Calculations on the reaction O-VCl3* + H2O → O-VCl2(OH)* + HCl (co-reactant's ligand exchange; following O-H* + VCl4 → O-VCl3* + HCl; the grafted V is bonded to one O and one OH of the surface) on α-cristobalite SiO2(101) with 4.9 single silanols per nm² (1.63 nm² cell) with RPBE//r²SCAN+rVV10 (remark: not checked against measurements) yield an adsorption energy before reaction (negative if bound) of -0.65 eV, a reaction energy (from the separated reactants to the separated products) of -0.15 eV, a reaction energy (from the separated reactants to the separated products, at the best site found) of -0.26 eV, a reaction energy (from the separated reactants to the adsorbed products, before desorption) of -0.27 eV and a desorption energy of the gaseous product of 0.12 eV. Calculations on the point defect Mg_Si in β-silicon carbide (3C polytype, charge -1, spin 1/2, about C3v symmetry, nucleus: C with 3 Si at 1.86 Å and 1 Mg at 2.20 Å, with the most spin) with PBEsol on HSE06 geometries yield an isotropic ¹³C hyperfine coupling a of 31.5 MHz, an axial ¹³C hyperfine coupling b (A∥ = a + 2b) of 39.2 MHz and a net spin on the atom (in its Voronoi cell) of 0.417 electrons. Calculations on InGaZnO4 (R3m) with Br on 2.78% of the O sites (1.4×10²¹ cm⁻³) (crystal with Ga and Zn in separate layers, periodic array of neutral dopants, site beside 1 Ga and 3 Zn, at the undoped r2SCAN lattice, site symmetry m, no spin-orbit coupling) with r²SCAN (remark: the same calculation in HSE06 missed its lab check) yield an optical effective mass along c (undoped host with as many electrons in rigid bands) of 0.519 m_e and an optical effective mass perpendicular to c (undoped host with as many electrons in rigid bands) of 0.444 m_e. With rev-vdW-DF2, we obtain for Al(iPr-amd)(CH3)2 adsorbed on Al-terminated Ni2Al3(10-11) (iPr-amd: N,N'-diisopropylacetamidinate) (remark: some starts fell apart, so it may be short-lived) a zero-point energy change on adsorption of -0.01 eV, a net Bader charge on the adsorbate of -1.74 e, a work function change on adsorption (one adsorbate per 1.93 nm²) of -0.34 eV and a highest harmonic wavenumber of the adsorbate of 3025 cm-1. Calculations on an O atom (bonded to 1 In, 1 Ga and 1 Zn; 3.19 Å from the defect) at an O vacancy holding one H (charge +1; as H on metal; the missing O was bonded to 1 In and 2 Zn; nearest metals Zn at 1.9 Å, Zn at 2.0 Å, In at 2.1 Å, In at 3.3 Å and Ga at 3.4 Å) in amorphous In-Ga-Zn oxide (In:Ga:Zn = 3:1:2) with HSE06 on r²SCAN geometries (remark: such values missed their lab check; a learned potential made the glass) yield a quadrupole coupling C_Q of ¹⁷O of 5.85 MHz. Calculations on the splitting of the silicon–oxygen bond in Si(OH)₂F-OH by an F⁻ ion in water (explicit solvation by 3 further H2O, 1 mol dm⁻³ etchant, by an associative mechanism) with DLPNO-CCSD(T)/CBS//B3LYP-D4 plus ωB97M-V/SMD solvation (remark: this method missed its lab check) yield a Gibbs energy of the reactant complex relative to the separated reactants (25 °C) of 6.9 kJ/mol, a Gibbs energy of the intermediate relative to the separated reactants (adduct, 25 °C) of 1.4 kJ/mol and a Gibbs energy of the product complex relative to the separated reactants (25 °C) of 19.1 kJ/mol. With DD-r²SCAN, we obtain for the point defect Fe_La in hexagonal lanthanum oxide [P3̄m1] (net magnetization 6 μB (q = +3), 7 μB (q = +2), metastable geometry for q = +3) (remark: the same atoms are lower as another defect; may be a broken-symmetry spin state; such values missed their lab check) an emission width at 0 K (electron capture at charge +3) of 0.47 eV. Calculations on the HfF₃-OSi(OH)₃ + HF₂⁻ reaction in water (Hf–O bond breaking, Hf silicate cluster model) (3 additional explicit H₂O, etchant at 1 mol L⁻¹, path starting with binding of the new group at the metal center) with ωB97M-V/SMD//B3LYP-D4 (remark: this method missed its lab check; includes the metal's uptake of water; the metal may hold too few waters; forms with a further bridge, which can be much lower, were left out) yield a Gibbs energy of the fourth transition state relative to the separated reactants (Hf-O breaks, 25 °C) of -114.1 kJ/mol. With RPBE//rev-vdW-DF2, we obtain for the dissociation of Ni(CH₃N(CH₃)CH₂C(CH₃)O)* into Ni* and CH₃N(CH₃)CH₂C(CH₃)O* on Al-terminated NiAl(100) (remark: an earlier saddle may be higher) an activation barrier from the adsorbed reactant of 0.65 eV. Calculations on an In atom (bonded to 5 O; to 6 O without the defect; 2.24 Å from the defect) at an O vacancy with one H 2.9 Å away (charge -1; as H on metal; the missing O was bonded to 2 In, 1 Ga and 1 Zn; the metals nearest to the vacant site are Ga at 1.4 Å, In at 2.0 Å, In at 2.2 Å, Zn at 2.4 Å and Ga at 3.2 Å) in amorphous In-Ga-Zn oxide (In:Ga:Zn = 3:1:1) with LAK on r²SCAN geometries (remark: such values missed their lab check, which had only other elements; a learned potential made the glass; the structure isn't a minimum in HSE06; it may ionize in a larger cell; metals trap two of the electrons, and in HSE06 such forms are almost never as stable as charge +1) yield a quadrupole coupling C_Q of ¹¹⁵In of -229 MHz. With r²SCAN, we obtain for a Zn atom (bonded to 4 O; 3.00 Å from the defect) at an O vacancy (charge 0; the missing O was bonded to 2 Ga and 1 Zn; nearest metals Ga at 1.6 Å, Ga at 1.8 Å, Zn at 2.5 Å, Zn at 3.0 Å and Zn at 3.4 Å) in non-crystalline Ga-Zn oxide of metal composition Ga:Zn = 1:5 (remark: such values missed their lab check; a learned potential made the glass) a quadrupole coupling C_Q of ⁶⁷Zn of -6.5 MHz and a field-gradient asymmetry η of 0.35. With LAK on r²SCAN geometries, we obtain for an O atom (bonded to 4 In; 3.24 Å from the defect) at an O vacancy holding one H (charge +1; as H on metal; the missing O was bonded to 4 In; nearest metals In at 2.2 Å, In at 2.4 Å, In at 2.6 Å, In at 2.7 Å and Ga at 2.9 Å) in non-crystalline In-Ga oxide of metal composition In:Ga = 3:1 (remark: such values missed their lab check; a learned potential made the glass) a quadrupole coupling C_Q of ¹⁷O of 1.18 MHz. Calculations on one Nb atom on free-standing monolayer 1H-WSe2 with a vacancy of one W and all its six Se neighbours (where it lands) with r²SCAN+rVV10 yield a Bader charge of Nb of 1.25 e, a Hirshfeld moment of Nb of 0.02 μB, a net spin moment of 1 μB, a shortest Nb-Se distance of 2.66 Å and a shortest Nb-W distance of 3.00 Å. With HSE06, we obtain for interstitial oxygen near the 4H-SiC(112̄0)/SiO₂ interface (1.4 Å into the 4H-SiC from interface 1, bonded to 2 Si at charge +2, bonded to 3 Si at charge -2) (remark: one site in one model; the defect moves or rebonds away from this site; this method missed its lab check) an isotropic Si-29 hyperfine coupling of the atom with the most spin (charge state -1) of -523.1 MHz. Calculations on V_N–Ge_Al in wurtzite aluminum nitride [P6₃mc] (charge -3, spin 1/2, about Cs symmetry, nucleus: Al with 4 N at 1.83 to 2.02 Å, 2.77 Å from the atom with the most spin) with r²SCAN on HSE06 geometries (remark: the isotropic part lacks core polarization) yield an isotropic ²⁷Al hyperfine coupling a of -5.48 MHz and an axial ²⁷Al hyperfine coupling b (A∥ = a + 2b) of 0.21 MHz. With harmonic transition-state theory on optB88-vdW//rev-vdW-DF2, we obtain for the reaction H2* → 2 H* on Al-terminated RuAl(100) precovered with 3.7 N(CH3)2 per nm² (simulation cell of 1.07 nm² in the surface plane) (remark: the same calculation in rev-vdW-DF2 missed its lab check on clean surfaces' barriers; the layer rearranges into a lower form than its reference; the layer has a lower arrangement that the search missed; counts from the reactant's rearranged layer) a log10 of the forward rate constant in s⁻¹ (200 °C) of -0.2, a log10 of the forward rate constant in s⁻¹ (300 °C) of 1.5 and a log10 of the forward rate constant in s⁻¹ (400 °C) of 2.6. With r²SCAN+rVV10, we obtain for the band of the skeletal bend at CH bonded to two C and Ru (mixed with the bend of CH bonded to two C and Ru; the 2nd highest in wavenumber of 3 such; one mode per cell) at the reacting site after the step Ru(EtCp)2 → C14H17Ru* + H* (Ru(EtCp)2 dissociates at a C-H bond of an ethyl's CH3) on Ir(111), with a quarter layer of O in fcc hollows (2×2) (lateral cell size 1.0 nm²) (remark: not checked against measurements; the product may have lower forms) an infrared intensity (per cell, field normal to the surface) of 0.0 km/mol. Calculations on a free-standing (001) film of 6 cation layers cut from polar orthorhombic (Pca21) Hf0.5Zr0.5O2 (polar axis c, Hf and Zr in alternate planes, 1×2 cell, with 2 × (OH⁻ added on the positive face and H⁺ added on the negative face), doped with 1 Be for Hf and 1 O vacancy per 53 Å² cell, dopants in the outermost cation layer at the polarization's negative face) with PBEsol on r²SCAN+rVV10 geometries (remark: the same calculation in r2SCAN+rVV10 missed its lab check; includes a lasting rearrangement of the host; the doped film is only metastable with the dopants in the middle; includes a rearrangement of a face with the dopants in the middle) yield a segregation energy from the film's middle (negative if favorable) of -1.781 eV per Be. Calculations on an O atom (neighbours Ga at 2.08 Å (which has 5 O), In at 2.14 Å (6 O), In at 2.19 Å (6 O), In at 2.22 Å (6 O)) in non-crystalline In-Ga oxide of metal composition In:Ga = 2:1 (melt-quench model no. 6, without defects, 1 eV smearing, energy calibration from the experimental ZnO peak position) with r²SCAN with half a core hole (remark: not checked against measurements; a learned potential made the glass) yield a peak cross-section of the O K-edge absorption (1st of 3 peaks) of 1.31 Mb, a peak cross-section of the O K-edge absorption (2nd of 3 peaks) of 1.04 Mb and a peak cross-section of the O K-edge absorption (3rd of 3 peaks) of 0.41 Mb. Calculations on the aqueous oxidation of the Si-Si bond of Si(OH)-Si at a corner of a ten-atom cage cut from silicon and capped with H, as on a (111) face (a cluster model of silicon) by peracetic acid with HF (nonconcerted oxidation, 3 additional explicit H₂O, 1 M preformed etchant complex) with PBE0-D3(BJ)/SMD//B3LYP-D4 (remark: this method missed its lab check; the change with temperature is unreliable) yield a log10 of the Eyring rate per bond in s⁻¹ (80 °C, 1 mol/L of preassociated etchant) of -0.2. With PBEsol on r²SCAN+rVV10 geometries, we obtain for an unsupported 6-cation-layer (111) slab cleaved from ferroelectric o-HfO₂ (Pca21) (polar axis c, with 1 × (OH⁻ added on the positive face and H⁺ added on the negative face), doped with 2 N for O and 1 O vacancy per 45 Å² cell, dopants in the outermost cation layer at the polarization's negative face) (remark: not checked against measurements; includes a lasting rearrangement of the host; sensitive to the arrangement of H) a change on doping in the vacuum-level step (polarization's positive face minus polarization's negative face) of -0.31 eV. Calculations on Zn_Ga–Ge_Ga in monoclinic gallium oxide (charge +1, spin 1/2, on the Ga site with 4 O at a mean 1.84 Å and the Ga site with 4 O at a mean 1.84 Å, about C1 symmetry, nucleus: Ga with 6 O at 1.93 to 2.07 Å, 2.03 Å from the atom with the most spin) with r²SCAN on HSE06 geometries (remark: the isotropic part lacks core polarization; in a test radical the isotropic part was over 25% off the all-electron value) yield an isotropic ⁶⁹Ga hyperfine coupling a of -48.5 MHz and an axial ⁶⁹Ga hyperfine coupling b (A∥ = a + 2b) of -0.42 MHz. With CCSD(T)//ωB97X-D3(BJ), we obtain for the protolysis reaction ScCl₃(g) + CH₃C(O)OH(g) → Sc(CH₃C(O)O)Cl₂(g) + HCl(g) (remark: the same calculation in ωB97M-V missed its lab check on transition metals' reaction enthalpies) a reaction enthalpy at 298 K of -78.5 kJ/mol. With r²SCAN, we obtain for a single interstitial Ru atom in a-As₂Se₃ (charge state +1, ground-state site in each structural model, averaged over models) (remark: a learned potential made the glass; the guest binds to a flaw of the glass in some cells) a Bader charge of Ru of 0.35 e and a net spin moment of 1 μB. Calculations on the Ni-decorated Σ9 (114)[11̄0] symmetric tilt grain boundary in bcc W (dopant on W site, 2.35 dopant atoms/nm²) with r²SCAN + Landauer transport (remark: this method missed its lab check on pure metals' clean boundaries; the functionals differ widely on the added resistance; may not be converged) yield a specific resistance added to the clean boundary's of 0.070 fΩ m², a specific resistance of 1.40 fΩ m², a mean electron reflection probability of 54.9 % and a Landauer conductance per area of 0.3930 ×10¹⁵ S/m². With PBE0-D3(BJ) on r²SCAN+rVV10 geometries, we obtain for the reaction Hf-O + H2S → Hf-SH + H-O of one molecule with one Hf-O bond in vitreous HfSiO₄ (at one 2 Å bond in a linkage with Hf–O–Si angle 164°, chosen for a low saddle-point energy, nearest neighbours 6 O for the attacked Hf and 1 Si plus 1 Hf for the leaving O) (remark: a learned potential made the glass; the attacked bond doesn't fully break; a higher saddle may lie on the way) a calculated gap of the cell at Γ (at the transition state) of 6.19 eV. With HSE06 ΔSCF on r²SCAN+rVV10 geometries, we obtain for a Ti atom (in C3H8O2Ti; bonded to 2 O, and to 2 O of the surface) of the adsorbed product of the step (O)2Ti(OiPr)2* + H2O → (O)2Ti(OH)(OiPr)* + iPrOH (earlier: Ti(OiPr)4 binds at O-H and loses OiPr as iPrOH, then the grafted group loses OiPr as iPrOH to another O-H) on hydroxylated anatase TiO₂(001) surface (4.7 terminal OH/nm²) (0.78 nm⁻² coverage) (remark: its lab check passed, but had no case like this; the real surface's full reconstruction is left out; its calibration, in a metal, may not carry over; the product may have lower forms; less sure for a transition metal in a compound) a core-level Ti 2p3/2 binding energy (from the vacuum level of the adsorbate-free surface, calibrated to one measured line) of 462.95 eV. With TASK, we obtain for oxygen interstitial near the heterointerface of an amorphous Al₂O₃ film on amorphous InGaZn₄O₇ (d = 6.4 Å from interface 2 into a-InGaZn₄O₇, bonding: 3 In (q = 0), 3 In (q = -2)) (remark: one site in one model; the glass itself may hold the carrier; includes a wider rearrangement of the stack; the defect moves or rebonds away from this site; not converged with the cell's size; its depth differs with its charge; the same calculation in HSE06 missed its lab check) a transition level above valence band of amorphous InGaZn4O7 (0/-2) of 0.82 eV. Calculations on V_N–P_Si in beta-silicon nitride (3-fold Si-coordinated N site, mean distance 1.74 Å, total magnetic moment 1 μB for q = +1 and 0 μB for q = 0) with HISS (remark: one charge is never the lowest (negative U); such values missed their lab check) yield a relaxation energy (charge +1, from the geometry of charge 0) of 0.95 eV, a Huang Rhys factor (charge +1, from the geometry of charge 0) of 19, an effective phonon energy (charge +1, along the +1/0 configuration coordinate) of 43 meV, a relaxation energy (charge 0, from the geometry of charge +1) of 1.10 eV, a Huang Rhys factor (charge 0, from the geometry of charge +1) of 19 and an effective phonon energy (charge 0, along the +1/0 configuration coordinate) of 52 meV. With PBE0-D3(BJ)/SMD//B3LYP-D4, we obtain for oxidation of the Si-Si bond of SiH₂F-SiH₃ (Si cluster model) by H₂O₂(aq) with F⁻(aq) (nonconcerted oxidation, 3 additional explicit H₂O, 1 M preformed etchant complex) (remark: this method missed its lab check) a Gibbs energy barrier at 25 °C (largest rise from the reactants or any minimum reached first, even off the path) of 40.2 kJ/mol and a log10 of the Eyring rate per bond in s⁻¹ (25 °C, 1 mol/L of preassociated etchant) of 5.7. With r²SCAN molecular dynamics, we obtain for the recoil ejection of F from the surface of initially bare monoclinic ZrO2(-111), then modified (O replaced by 2 F: 0.8 per nm²) (kick along the outward normal to the F atom, which has 2 F-Zr bonds to the surface and lies 0.18 Å below the highest atom, 1.33 nm² cell at 0 K, one trajectory after a recoil of 8.194 eV) (remark: the fragment may still share charge with the slab where its flight was stopped) a magnetic moment within the F's atomic spheres (at 55.68 fs) of 0.26 μB. Calculations on the reaction H2* + Cl* → HCl* + H* on Si-terminated IrSi(011) (axes b < a < c) precovered with 8.9 Cl per nm² (simulation cell of 1.57 nm² in the surface plane) with RPBE//rev-vdW-DF2 yield an activation barrier from the separately adsorbed reactants of 0.75 eV and a reverse activation barrier from the separately adsorbed products of 1.71 eV.